crystal & system & theory & remark & lower limit of log10 of the uptake-rate ratio Mo(110)/AlN at 250 °C & lower limit of log10 of the uptake-rate ratio Mo(110)/AlN at 400 °C & lower limit of log10 of the uptake-rate ratio Mo(110)/AlN at 550 °C & upper limit of log10 of the uptake rate on Mo(110) over that on AlN at 250 °C & upper limit of log10 of the uptake rate on Mo(110) over that on AlN at 400 °C & upper limit of log10 of the uptake rate on Mo(110) over that on AlN at 550 °C \\
\hline
clean Mo(110) versus NH$_{2}$-terminated AlN(0001) with one quarter of the top Al atoms carrying NH$_{3}$ instead & initial uptake of MoO2Cl2 after the inhibitor aniline (100 Pa; a layer with a one-molecule gap in each cell wherever it stays), partial pressure of the precursor: 10 Pa & transition-state theory on rev-vdW-DF2//r²SCAN+rVV10 (no better than guessing on published processes) & this method missed its lab check on sticking probabilities; first steps on ideal surfaces, not a film's selectivity; the limits are for a further step that takes 1 s or no time; this approach missed its lab check on selectivity; uptake on AlN is rough; uptake on Mo(110) may be too high & 3.9 & 4.4 & 4.6 & 7.1 & 6.8 & 6.6 \\